When the (010) surface of ordered Hf<sub>0.5</sub>Zr<sub>0.5</sub>O<sub>2</sub> in Pmmn, orthorhombic (film thickness 8.9 Å) is calculated with PBE0@PBE, the conduction band minimum below the vacuum level is 1.02 eV.
When the (11-20) surface of PbSnSeTe in R3m, rhombohedral (film thickness 8.7 Å) is calculated with PBEsol, the conduction band minimum below the vacuum level is 3.90 eV.
When the (11-20) surface of lanthanum oxyselenide (La<sub>2</sub>O<sub>2</sub>Se) in P-3m1, trigonal (film thickness 8.1 Å) is calculated with PBEsol, the conduction band minimum below the vacuum level is 1.99 eV.
When a sheet of SnBiSbTe4 in R3m (1 layer) is calculated with optB88-vdW (remark: doubtful), the conduction band minimum below the vacuum level is 4.45 eV.
We ran LDA on the (001) surface of PbCl2-type thorium disulphide (film thickness 8.6 Å) and found that its conduction band minimum below the vacuum level is 4.09 eV.
We ran PBEsol on the (11-20) surface of GeSi5 in P3m1 (7.8 Å film, hydrogen-capped) and found that its conduction band minimum below the vacuum level is 3.56 eV.
When a two-dimensional (2D) nanosheet of magnesium indium selenide (MgIn<sub>2</sub>Se<sub>4</sub>) in R-3m, rhombohedral (1-layer-thick film) is calculated with vdW-DF-cx, the conduction band minimum below the vacuum level is 4.45 eV.
We ran PBE on the (11-20) surface of InGaMgO4 in R3m (5.0 Å film) and found that its conduction band minimum below the vacuum level is 4.21 eV.